Computed values

We ran PET-MAD-S 1.6 (machine-learned potential) on the calcium silver bismuth phosphide Ca<sub>3</sub>Ag<sub>3</sub>BiP<sub>2</sub> in P-6 and found that its elastic stiffness constant C<sub>44</sub> is 36.98 GPa, its VRH Poisson's ratio is 0.255, its polycrystalline P-wave velocity is 4.183 km s⁻¹, its transverse wave speed c<sub>T</sub> in a polycrystalline solid is 2.400 km s⁻¹ and its Debye temperature (elastic) is 283.3 K.
When Ta<sub>4</sub>RhIn intermetallic in I422 is calculated with MACE-MPA-0 (machine-learned potential) (remark: doubtful: the cell is unstable against strain in DFT), the elastic stiffness constant C<sub>44</sub> is 32.27 GPa, the VRH Poisson's ratio is 0.452, the polycrystalline P-wave velocity is 4.058 km s⁻¹, the transverse wave speed c<sub>T</sub> in a polycrystalline solid is 1.198 km s⁻¹ and the Debye temperature (elastic) is 154.5 K.
We ran PET-OMAD-S (machine-learned potential) on TaIr3Al2 in P63/mmc and found that its elastic stiffness constant C<sub>44</sub> is 94.89 GPa, its VRH Poisson's ratio is 0.309, its polycrystalline P-wave velocity is 4.987 km s⁻¹, its transverse wave speed c<sub>T</sub> in a polycrystalline solid is 2.620 km s⁻¹ and its Debye temperature (elastic) is 355.9 K.
When B<sub>2</sub>AsN in P-4m2 is calculated with PBEsol, the elastic stiffness constant C<sub>44</sub> is 175.3 GPa, the VRH Poisson's ratio is 0.193, the Vickers hardness (empirical model) is 24.98 GPa, the polycrystalline P-wave velocity is 9.426 km s⁻¹, the transverse wave speed c<sub>T</sub> in a polycrystalline solid is 5.814 km s⁻¹ and the Debye temperature (elastic) is 905.5 K.
We ran PET-OMat-S (machine-learned potential) on Ti<sub>3</sub>Ni<sub>4</sub> intermetallic in I4/mmm (cell parameters taken from Ti<sub>3</sub>Pd<sub>4</sub>) and found that its elastic stiffness constant C<sub>44</sub> is 37.81 GPa, its VRH Poisson's ratio is 0.224, its polycrystalline P-wave velocity is 4.117 km s⁻¹, its transverse wave speed c<sub>T</sub> in a polycrystalline solid is 2.456 km s⁻¹ and its Debye temperature (elastic) is 322.2 K.
We ran CHGNet 0.3.0+D3(BJ) (machine-learned potential) on the silver titanium tungsten oxide Ag<sub>2</sub>TiWO<sub>6</sub> in R3 and found that its elastic stiffness constant C<sub>44</sub> is 1.02 GPa and its VRH Poisson's ratio is 0.451.
We ran PET-OMAD-S (machine-learned potential) on Al<sub>3</sub>B<sub>5</sub>Sb<sub>5</sub>As<sub>3</sub> in P3m1 and found that its elastic stiffness constant C<sub>44</sub> is 36.47 GPa, its VRH Poisson's ratio is 0.275, its Vickers hardness (empirical model) is 6.392 GPa, its polycrystalline P-wave velocity is 5.169 km s⁻¹, its transverse wave speed c<sub>T</sub> in a polycrystalline solid is 2.879 km s⁻¹ and its Debye temperature (elastic) is 353.5 K.
We ran PBEsol on NaBaAgTiS<sub>4</sub> in I-4 and found that its elastic stiffness constant C<sub>44</sub> is 11.15 GPa.
We ran PET-OMAD-S (machine-learned potential) on SrCuPb intermetallic in P6<sub>3</sub>/mmc (remark: doubtful: it relaxed to a cell whose proportions differ from the given one's by over 8%) and found that its elastic stiffness constant C<sub>44</sub> is 20.13 GPa, its VRH Poisson's ratio is 0.367, its polycrystalline P-wave velocity is 2.588 km s⁻¹, its transverse wave speed c<sub>T</sub> in a polycrystalline solid is 1.188 km s⁻¹ and its Debye temperature (elastic) is 132.4 K.
When YbPt3B2 in P6/mmm is calculated with PBEsol, the elastic stiffness constant C<sub>44</sub> is 98.20 GPa, the VRH Poisson's ratio is 0.283, the polycrystalline P-wave velocity is 4.803 km s⁻¹, the transverse wave speed c<sub>T</sub> in a polycrystalline solid is 2.640 km s⁻¹ and the Debye temperature (elastic) is 367.6 K.
We ran EAM (force field) on Fe2Pt7 in P-62m and found that its elastic stiffness constant C<sub>44</sub> is 21.98 GPa, its VRH Poisson's ratio is 0.418, its polycrystalline P-wave velocity is 3.741 km s⁻¹, its transverse wave speed c<sub>T</sub> in a polycrystalline solid is 1.401 km s⁻¹ and its Debye temperature (elastic) is 196.4 K.
We ran PET-OMat-S (machine-learned potential) on the vanadium cobalt silicide V<sub>5</sub>CoSi<sub>2</sub> in P-4m2 and found that its elastic stiffness constant C<sub>44</sub> is 84.77 GPa, its VRH Poisson's ratio is 0.282, its polycrystalline P-wave velocity is 7.225 km s⁻¹, its transverse wave speed c<sub>T</sub> in a polycrystalline solid is 3.980 km s⁻¹ and its Debye temperature (elastic) is 568.1 K.
When TiW<sub>3</sub>Co<sub>8</sub> intermetallic in P3m1 is calculated with PET-OMat-S (machine-learned potential), the elastic stiffness constant C<sub>44</sub> is 76.91 GPa, the VRH Poisson's ratio is 0.298, the polycrystalline P-wave velocity is 5.359 km s⁻¹, the transverse wave speed c<sub>T</sub> in a polycrystalline solid is 2.876 km s⁻¹ and the Debye temperature (elastic) is 417.0 K.
When URh₅Al₂ in #139 is calculated with MACE-MPA-0 (machine-learned potential), the elastic stiffness constant C<sub>44</sub> is 80.86 GPa, the VRH Poisson's ratio is 0.330, the polycrystalline P-wave velocity is 5.259 km s⁻¹, the transverse wave speed c<sub>T</sub> in a polycrystalline solid is 2.648 km s⁻¹ and the Debye temperature (elastic) is 358.9 K.
When SrIn intermetallic in R-3m (CuPt-type starting geometry) is calculated with r²SCAN, the elastic stiffness constant C<sub>44</sub> is 21.68 GPa and the relative energy vs. the R-3m polymorph is 155.3 meV per atom.
When the lutetium copper nitride LuCu<sub>6</sub>N<sub>8</sub> in Fm-3m is calculated with PBEsol, the elastic stiffness constant C<sub>44</sub> is 31.58 GPa, the maximum atom-resolved spin moment is 0.183 μ_B, the VRH Poisson's ratio is 0.428, the polycrystalline P-wave velocity is 5.482 km s⁻¹, the transverse wave speed c<sub>T</sub> in a polycrystalline solid is 1.943 km s⁻¹ and the Debye temperature (elastic) is 284.0 K.
We ran LDA on CaYPTe in R3m and found that its elastic stiffness constant C<sub>44</sub> is 51.19 GPa, its VRH Poisson's ratio is 0.224, its polycrystalline P-wave velocity is 5.129 km s⁻¹, its transverse wave speed c<sub>T</sub> in a polycrystalline solid is 3.058 km s⁻¹ and its Debye temperature (elastic) is 342.0 K.
When ZrNb<sub>3</sub>C<sub>2</sub>P<sub>2</sub> in P3m1 is calculated with MACE-MPA-0 (machine-learned potential), the elastic stiffness constant C<sub>44</sub> is 151.0 GPa, the VRH Poisson's ratio is 0.271, the polycrystalline P-wave velocity is 7.620 km s⁻¹, the transverse wave speed c<sub>T</sub> in a polycrystalline solid is 4.272 km s⁻¹ and the Debye temperature (elastic) is 585.7 K.
When Ni<sub>4</sub>Ag intermetallic in I4/m is calculated with EAM (force field), the elastic stiffness constant C<sub>44</sub> is 65.64 GPa, the VRH Poisson's ratio is 0.357, the polycrystalline P-wave velocity is 4.344 km s⁻¹, the transverse wave speed c<sub>T</sub> in a polycrystalline solid is 2.047 km s⁻¹ and the Debye temperature (elastic) is 296.0 K.
We ran MACE-MPA-0 (machine-learned potential) on MgInMnCl6 in P312 and found that its elastic stiffness constant C<sub>44</sub> is 15.78 GPa, its VRH Poisson's ratio is 0.309, its polycrystalline P-wave velocity is 4.187 km s⁻¹, its transverse wave speed c<sub>T</sub> in a polycrystalline solid is 2.202 km s⁻¹ and its Debye temperature (elastic) is 249.6 K.
We ran PET-OMat-S (machine-learned potential) on Nb<sub>6</sub>Ti<sub>7</sub> intermetallic in R-3m and found that its elastic stiffness constant C<sub>44</sub> is 35.27 GPa, its VRH Poisson's ratio is 0.368, its polycrystalline P-wave velocity is 5.241 km s⁻¹, its transverse wave speed c<sub>T</sub> in a polycrystalline solid is 2.392 km s⁻¹ and its Debye temperature (elastic) is 307.9 K.
When LaZnPS in R-3m is calculated with PBEsol, the elastic stiffness constant C<sub>44</sub> is 33.60 GPa, the VRH Poisson's ratio is 0.323, the polycrystalline P-wave velocity is 4.534 km s⁻¹, the transverse wave speed c<sub>T</sub> in a polycrystalline solid is 2.316 km s⁻¹ and the Debye temperature (elastic) is 274.5 K.
We ran PET-MAD-S 1.6+D3(BJ) (machine-learned potential) on Li2TeI6 in R-3 and found that its elastic stiffness constant C<sub>44</sub> is 6.21 GPa and its VRH Poisson's ratio is 0.230.
We ran PBEsol on SnGe<sub>5</sub>N<sub>8</sub> in F-43m and found that its elastic stiffness constant C<sub>44</sub> is 193.6 GPa, its VRH Poisson's ratio is 0.241, its Vickers hardness (empirical model) is 20.74 GPa, its polycrystalline P-wave velocity is 7.753 km s⁻¹, its transverse wave speed c<sub>T</sub> in a polycrystalline solid is 4.529 km s⁻¹ and its Debye temperature (elastic) is 682.4 K.
We ran PBEsol on the silver cadmium tin telluride Ag<sub>2</sub>CdSnTe<sub>4</sub> in I-42m and found that its elastic stiffness constant C<sub>44</sub> is 18.73 GPa, its VRH Poisson's ratio is 0.365, its polycrystalline P-wave velocity is 3.207 km s⁻¹, its transverse wave speed c<sub>T</sub> in a polycrystalline solid is 1.477 km s⁻¹ and its Debye temperature (elastic) is 154.7 K.
When InSb5Te9 in P3m1 is calculated with r2SCAN+D3(BJ), the elastic stiffness constant C<sub>44</sub> is 8.50 GPa and the VRH Poisson's ratio is 0.310.
When LaCdPO in R-3m is calculated with MACE-MPA-0 (machine-learned potential), the elastic stiffness constant C<sub>44</sub> is 43.50 GPa, the VRH Poisson's ratio is 0.312, the polycrystalline P-wave velocity is 4.925 km s⁻¹, the transverse wave speed c<sub>T</sub> in a polycrystalline solid is 2.574 km s⁻¹ and the Debye temperature (elastic) is 313.8 K.
We ran HSE06 on LiMgPtPb intermetallic in F-43m and found that its elastic stiffness constant C<sub>44</sub> is 55.15 GPa, its VRH Poisson's ratio is 0.320, its polycrystalline P-wave velocity is 3.487 km s⁻¹, its transverse wave speed c<sub>T</sub> in a polycrystalline solid is 1.796 km s⁻¹ and its Debye temperature (elastic) is 229.3 K.
We ran MACE-MPA-0 (machine-learned potential) on Hf6Zn7 in R-3m and found that its elastic stiffness constant C<sub>44</sub> is 50.42 GPa, its VRH Poisson's ratio is 0.296, its polycrystalline P-wave velocity is 3.940 km s⁻¹, its transverse wave speed c<sub>T</sub> in a polycrystalline solid is 2.123 km s⁻¹ and its Debye temperature (elastic) is 271.3 K.
We ran r²SCAN on the beryllium mercury telluride Be<sub>3</sub>HgTe<sub>4</sub> in P-43m and found that its elastic stiffness constant C<sub>44</sub> is 35.57 GPa, its VRH Poisson's ratio is 0.272, its polycrystalline P-wave velocity is 3.941 km s⁻¹, its transverse wave speed c<sub>T</sub> in a polycrystalline solid is 2.207 km s⁻¹ and its Debye temperature (elastic) is 248.1 K.
When Ge<sub>5</sub>S<sub>4</sub>Se in I4/m is calculated with PBEsol, the elastic stiffness constant C<sub>44</sub> is 29.67 GPa, the VRH Poisson's ratio is 0.214, the polycrystalline P-wave velocity is 5.305 km s⁻¹, the transverse wave speed c<sub>T</sub> in a polycrystalline solid is 3.199 km s⁻¹ and the Debye temperature (elastic) is 391.0 K.
We ran PET-MAD-S 1.6 (machine-learned potential) on the bismuth indium fluoride BiInF<sub>6</sub> in R-3 and found that its elastic stiffness constant C<sub>44</sub> is 27.36 GPa, its VRH Poisson's ratio is 0.175, its polycrystalline P-wave velocity is 2.510 km s⁻¹, its transverse wave speed c<sub>T</sub> in a polycrystalline solid is 1.576 km s⁻¹ and its Debye temperature (elastic) is 203.7 K.